Computed values

With PBEsol, we obtain for AuSn5P4 (I4/mmm) a volume per atom of 21.3 Å³ per atom.
Calculations on K2CuNbSe4 (Fddd, no. 70) with PET-OMAD-S+D3(BJ) (machine-learned potential) yield a volume per atom of 25.7 Å³ per atom.
With PBEsol, we obtain for Nb4CuGaC2 (P-6m2) a volume per atom of 13.9 Å³ per atom.
Calculations on Ba5Bi2O2 (C2/m, no. 12) with PBEsol yield a volume per atom of 33.5 Å³ per atom.